Calculated properties

1. orthorhombic Ti3Ir intermetallic in Cmcm: r2SCAN+SOC formation energy -0.61 eV/atom
2. rhombohedral MgHg3SeTe3 in R3m, (0001) in-plane biaxial strain of +1.6%: SOGGA (remark: without LO-TO splitting) highest zone-center phonon frequency 253 cm-1
3. hexagonal rubidium actinium sulfide (RbAcS2) in P6_3/mmc: HSE06 (remark: without LO-TO splitting) highest zone-center phonon frequency 253 cm-1
4. tetragonal ScRhPt2 intermetallic in P4/mmm, [100] axis strained uniaxially by -1%: optB88-vdW density of states within about 0.2 eV of the Fermi level 0.894 states/eV per atom, mean Fermi velocity 4.058 10⁵ m/s, energy relative to the unstrained cell 0.958 meV/atom, uniaxial stress, positive in tension -1.944 GPa
5. cubic copper indium gallium oxide (CuInGa4O8) in F-43m: MACE-MPA-0 (machine-learned potential) volume 11.3 Å³/atom
6. rhombohedral strontium calcium lead sulfide (Sr3Ca3PbS8) in R-3m: PBEsol lowest optical phonon at the zone centre (negative if imaginary) 66.76 cm⁻¹
7. cubic barium strontium nickel oxide (BaSrNi2O6) in Fm-3m: r2SCAN theoretical band gap 0.00 eV
8. monoclinic Li2MoOF5 in Cm: PBEsol shear modulus (Hill average) 34.97 GPa, Young's modulus (Hill average) 87.11 GPa, largest spin moment on one atom 0.510 μB, Poisson's ratio (Hill average) 0.245, longitudinal speed of sound in a polycrystal 5.204 km/s, transverse speed of sound in a polycrystal 3.022 km/s
9. rhombohedral GaAlAsN in R3m: r2SCAN density of states within about 0.2 eV of the Fermi level 0.068 states/eV per atom
10. cubic chromium germanide (Cr7Ge) in Pm-3: PET-OMat-S (machine-learned potential) bulk modulus 219 GPa
11. trigonal MgHfCu2Ga2 intermetallic in P-3m1: BEEF-vdW volume 16.5 Å³/atom
12. tetragonal yttrium titanium indium carbide (YTi2InC) in P4/mmm, constrained to the ScTi2InC lattice: rev-vdW-DF2 density of states within about 0.2 eV of the Fermi level 0.676 states/eV per atom
13. tetragonal zirconium gallium silicide (ZrGaSi2) in I4/mmm: PET-OMAD-S (machine-learned potential) elastic constant C44 48.65 GPa, Poisson's ratio (Hill average) 0.289
14. hexagonal LiF2H in P6_3/mmc: TM theoretical smallest direct gap 8.077 eV
15. tetragonal BaMgSbF in P4/nmm: PBEsol lowest optical phonon at the zone centre (negative if imaginary) 65.71 cm⁻¹, mean lattice thermal conductivity at 300 K 3.432 W/(m K), lattice thermal conductivity across the c axis at 300 K 3.894 W/(m K), mean lattice thermal conductivity at 300 K with a single isotope of each element 3.499 W/(m K)
16. β-cristobalite SiO2 in I-42d, +4.5% (110) biaxial strain, out-of-plane dimension fixed: r2SCAN energy relative to the unstrained cell 16.76 meV/atom, mean in-plane stress, positive in tension 3.808 GPa
17. monoclinic Ag2ZnSiO4 in Pc, +3% (001) biaxial strain, out-of-plane dimension fixed: PET-MAD-S 1.6 (machine-learned potential) lowest optical phonon at the zone centre (negative if imaginary) 41.86 cm⁻¹
18. tetragonal Ta2Ir intermetallic in I4/mcm: PBEsol (remark: without LO-TO splitting) highest zone-center phonon frequency 264 cm-1
19. Ga5As4Sb in R3m: PET-OMAD-S (machine-learned potential) elastic constant C44 30.81 GPa, Poisson's ratio (Hill average) 0.250, Vickers hardness (empirical estimate) 5.254 GPa, longitudinal speed of sound in a polycrystal 4.411 km/s, transverse speed of sound in a polycrystal 2.546 km/s, elastic Debye temperature 292.5 K
20. rhombohedral InGa3P3Sb in R3m, (0001) in-plane biaxial strain of +1%: GFN1-xTB (tight binding) energy relative to the unstrained cell 2.007 meV/atom, mean in-plane stress, positive in tension 1.290 GPa
21. tetragonal ordered Ir3Si0.5Ge0.5 in I-42m, [001] axis strained uniaxially by +0.75%: PET-MAD-S 1.6 (machine-learned potential) volume 14.0 Å³/atom
22. rhombohedral In3Ga2P3As2 in R3m: HLE17 theoretical smallest direct gap 0.279 eV
23. hexagonal LuNi3Cu2 intermetallic in P6/mmm: MACE-MPA-0 (machine-learned potential) highest zone-centre vibration of the computed cell 317.3 cm⁻¹
24. Ta2V2WFe in P4mm: PBEsol bulk modulus 229 GPa
25. tetragonal Y6Pd2LiZn3 intermetallic in I4mm: PBEsol volume 21.7 Å³/atom
26. tetragonal B2AsN in P-4m2, at a pressure of 8 GPa: r2SCAN lattice constant a 2.950 Å, lattice constant c 4.229 Å, density 4.988 g/cm³, mean distance to the nearest neighbour 1.759 Å, shortest distance from B to its first shell of neighbours 1.694 Å, longest distance from B to its first shell of neighbours 1.694 Å
27. cubic MnIrPtAl intermetallic in F-43m: WC density of states within about 0.2 eV of the Fermi level 0.550 states/eV per atom, mean Fermi velocity 4.019 10⁵ m/s, spin polarisation near the Fermi level -27.32 %, largest spin moment on one atom 3.628 μB
28. Sn3Si7 in R3m: HSE06 (remark: doubtful) theoretical band gap 0.40 eV
29. trigonal lithium telluride (Li3Te2) in P-3m1: HSE06 (remark: without LO-TO splitting) highest zone-center phonon frequency 335 cm-1
30. NiAs-type TiS, -2.4% (10-10) biaxial strain, out-of-plane dimension fixed: HISS (remark: without LO-TO splitting) highest zone-center phonon frequency 397 cm-1
31. rhombohedral yttrium indium gallium nitride (YIn3GaN5) in R3m: HSE06 theoretical smallest direct gap 1.233 eV
32. CsK2TlCl4 in P2/m, +2.4% biaxial strain in the (001) plane: PBEsol (remark: without LO-TO splitting) highest zone-center phonon frequency 149 cm-1